First-principles data

Task: estimate the DFT (LDA) result for YSc3Al4 in Im-3m.
Answer: density of states within about 0.4 eV of the Fermi energy 0.534 states/eV per atom

Q: What does rVV10 give for VZr2Te6 in C2/m?
A: The average distance from Zr to its 6 nearest neighbors is 2.916 Å.